Simulation summary

crystal; case; theory; remark; result
In-substituted wurtzite AlN (8.33% cation-site substitution); (0001) layer biaxially strained by -1%, one Al44In4N48 quasirandom cell, no configurational averaging; HSE06 on r²SCAN+rVV10 geometries; this method missed its lab check; calculated band-gap energy (counting any defect levels) 4.94 eV
a-GaZnO (Ga:Zn = 1:2); O atom (bonded to 1 Ga and 3 Zn at 1.83 to 2.13 Å), defect-free, melt-quenched sample 2; LAK on r²SCAN geometries; "such values missed their lab check; a learned potential made the glass"; ¹⁷O quadrupole coupling C_Q (eQV_zz/h) 3.53 MHz
surface-hydroxylated m-HfO2(-111) (2.3 OH_t and 2.3 OH_br per nm²); "surface Hf atom (bonded to 7 O; 1.8 Å below the adsorbate-free surface's top heavy atom) beside reacted EtCOOH (split into C3H5O2 (on Hf) and H (on O)), adsorbed at an areal density of 0.76/nm²"; r²SCAN ΔSCF on r²SCAN+rVV10 geometries; "its lab check passed, but had no case like this; its calibration, in a metal, may not carry over; other products may be lower; less sure for a transition metal in a compound"; EB(Hf 4f7/2) (adsorbate-free surface E_vac = 0, calibrated to one experimental line) 21.49 eV
the reaction Ir(CH3NC(CH3)NCH2)* → Ir* + CH3NC(CH3)NCH2* on Al/Ir-terminated IrAl(110); -; RPBE//rev-vdW-DF2; this method puts whole depositions too far uphill; ΔrE for separately adsorbed species 0.05 eV